First-principles data

formula  symmetry  case  theory  result
orthorhombic In4Sb3P  Pmm2  -  r2SCAN+rVV10  V/N 32.1 Å³/atom
HgZnS2  I-42d  -  r2SCAN+rVV10  V/N 22.2 Å³/atom
cubic Cr4CdMgO8  F-43m  -  r2SCAN+U  V/N 10.9 Å³/atom
orthorhombic Sn2In2Sc  Cmmm  -  r²SCAN  calculated density 6.87 g/cm3; energy relative to competing phases 103 meV atom⁻¹; cohesive energy 3.27 eV/atom; N(EF) 0.50 per eV per atom
orthorhombic NiLaSrO4  Cmmm  species: O2, start: crystal  r2SCAN+U  ΔE for O2 release 2.56 eV per molecule; first-stage gravimetric O2 release capacity 1.6 %
rhombohedral Rh3Ca2B  R-3m  -  r²SCAN  magnetization M 0.00 μB per atom
orthorhombic actinium nitride  Pnma  -  r2SCAN+rVV10  ΔHf -1.36 eV/atom
CsCrI3  Pbcn  -  r2SCAN+rVV10  calculated density 4.85 g/cm3; energy relative to competing phases -7 meV atom⁻¹; cohesive energy 2.87 eV/atom